First-principles data

a CuInP2S6-type monolayer of CuInP2S6, at -4% biaxial strain, relaxed from a polar start, dipole pointing up by DFT (LDA) (remark: the same calculation in r2SCAN+rVV10 missed its lab check) → height of the mobile cation above the layer's middle 1.382 Å
gas-phase reaction Te(iPr)2 + H2O → Te(iPr)(OH) + C3H8 by ωB97M-V//PBE0-D3(BJ) (remark: not checked against measurements) → 298 K reaction enthalpy 23.4 kJ/mol, reaction Gibbs free energy at 298 K and 1 bar 15 kJ/mol, reaction Gibbs free energy at 500 K and 1 bar 8 kJ/mol, reaction Gibbs free energy at 700 K and 1 bar 2 kJ/mol
the gas-phase dissociation AlMe2(OEt)⁺ → AlMe2 + OEt⁺ (rearranged) by ωB97M-V//ωB97X-D3(BJ) (remark: not checked against measurements) → dissociation energy D_0 2.30 eV
lone antimony atom on a free-standing one-layer 1H-NbS$_{2}$ membrane with one missing S atom in the top face, at its adsorption site for approach from above by rev-vdW-DF2 (remark: the same calculation in r2SCAN+rVV10 missed its lab check) → height relative to the layer mid-plane (negative below) 2.36 Å